Simulation summary

r2SCAN gives Au8PdMg2 [#12] an unscreened Drude plasma frequency ħω_p of 6.47 eV, a minimum Drude plasma frequency over polarization directions of 6.07 eV, a negative of the ratio of the real to the imaginary part of the permittivity at 633 nm of 1.4, a solar absorptance of an opaque sample of 26 %, a visible light transmission (VLT) through a 10 nm film of 40 % and a hyperbolic window width of 0.00 eV.
r2SCAN+rVV10 predicts that PdH2S4O14 [#14] has a H–O nearest-neighbor distance of 1.01 angstrom, a S–O nearest-neighbor distance of 1.42 angstrom and a Pd–O nearest-neighbor distance of 2.20 angstrom.
r2SCAN predicts that Zn3Gd4Si5 [#25] has a per-atom electron population of the occupied Si(3p) states of 3.2 and a silicon 3p band centre (filled states only, Fermi level at zero) of -3.26 eV.
r2SCAN+U+rVV10 gives Cr2SrCs3Br9 [#164] a Cr quadrupolar coupling magnitude of 0.162 MHz and a Cr NQR frequency ν_NQR (highest line) of 0.081 MHz.
r2SCAN+U+rVV10 predicts that CsNiRuBr6 [P312] has a per-atom electron population of the occupied Cs(5p) states of 6.0, a normalized first moment of the occupied Cs 5p projected density of states about the VBM of -8.10 eV, a per-atom electron population of the occupied Ni(3d) states of 8.3, a normalized first moment of the occupied Ni 3d projected density of states about the VBM of -4.20 eV, a per-atom electron population of the occupied Ru(4d) states of 6.8 and a normalized first moment of the occupied Ru 4d projected density of states about the VBM of -2.10 eV.
r2SCAN+rVV10 gives Fe4Te3Se [Imm2] a heat of formation of -0.18 eV atom⁻¹.
r2SCAN gives AlPtSc [#62] a density of states at the Fermi level with spin-orbit coupling of 0.43 per eV per atom and an atomization energy per atom with SOC of 5.48 eV atom⁻¹.
r2SCAN shifted to the HSE06 gap predicts that GaTaO4 [C2/m] has a n_b(589 nm) of 1.95, a refractive index along the a axis at 589 nm of 1.99 and a refractive index at 589 nm normal to the ab plane of 2.00.
r2SCAN gives Ir3Y2Si [#194] an average atomic basin volume of yttrium from Bader analysis of 13.8 Å^3, an average atomic basin volume of iridium from Bader analysis of 21.3 Å^3 and an average atomic basin volume of silicon from Bader analysis of 12.4 Å^3.
r2SCAN gives the 99Ru Mössbauer spectrum of ErRuGa3 [Pm-3m] a Ru Mössbauer isomer shift with respect to ruthenium metal of -0.41 mm/s, a Ru quadrupole coupling constant of 0.23 mm/s, a ruthenium electric field gradient (V_zz) of 2.91 ×10²¹ V/m² and a η of the EFG at Ru of 0.00.
r2SCAN gives AuSr2 [#62] an atomic volume of 34.9 Å^3/atom.
r2SCAN+rVV10 predicts that Rb2Ca2US6 [C2/m] has a Ca quadrupolar coupling magnitude of 1.04 MHz, a Ca NQR frequency ν_NQR (highest line) of 0.222 MHz, a uranium electric field gradient (V_zz) of 6.47 ×10²¹ V/m² and a η of the EFG at U of 0.05.
r2SCAN predicts that SnGaSc2 [#11] has an unscreened Drude plasma frequency ħω_p of 3.51 eV, a minimum Drude plasma frequency over polarization directions of 2.41 eV, a lowest plasmon energy ħω_pl of 14.10 eV, a solar absorptance of an opaque sample of 51 %, a visible light transmission (VLT) through a 10 nm film of 30 % and a hyperbolic window width of 0.00 eV.
r2SCAN+rVV10 shifted to the HSE06 gap gives Na6Br5Cl [#12] a n_∞ of 1.68, an electronic contribution to the dielectric constant of 2.81, an optical constant n at 589 nm of 1.70, a birefringence in the long-wavelength limit of 0.000, a Δn(589 nm) of 0.000 and an Abbe number of 38.
r2SCAN+U predicts that Np3CoTl2O12 [#2] has a thallium electric field gradient (V_zz) of -9.36 ×10²¹ V/m², a η of the EFG at Tl of 0.78, a cobalt electric field gradient (V_zz) of 5.47 ×10²¹ V/m², a η of the EFG at Co of 0.47, a Co quadrupolar coupling magnitude of 55.5 MHz and a Co NQR frequency ν_NQR (highest line) of 11.6 MHz.
r2SCAN gives RuCoCr2 [#71] a maximum spin moment within an atomic sphere of 2.58 μB.